[RPBE on r2SCAN+rVV10 geometries] a shorted capacitor of polar (Pca21) Hf0.5Zr0.5O2 (001) between O-ended RuO2(100) electrodes, 8 cation planes thick, ordered alloy, rutile RuO2 strained to fit the film, abrupt single-domain model, polarization counted from cubic fluorite, with 1 O removed for each outermost cation at its top interface, polarized toward the top interface (remark: not checked against measurements; an electrode reconstructed; an energy is sensitive to spin; the reference film became distorted at an interface; includes any change in the interface's reconstruction): energy change from the stoichiometric interface (relative to O2 at 0 K, uncorrected) = 2.36 eV per O removed
[PBEsol with a finer k-mesh on r2SCAN+rVV10 geometries] a shorted capacitor of polar (Pca21) Hf0.5Zr0.5O2 (001) between Ta-ended TaN(111) electrodes, 8 cation planes thick, ordered alloy, rock-salt TaN strained to fit the film, abrupt single-domain model, polarization counted from cubic fluorite, with 1/2 O removed for each outermost cation at its top interface, polarized toward the top interface (remark: not checked against measurements; an electrode reconstructed; an electrode reconstructed in the reference capacitor; includes any change in the interface's reconstruction): energy change from the stoichiometric interface (relative to O2 at 0 K, uncorrected) = 5.08 eV per O removed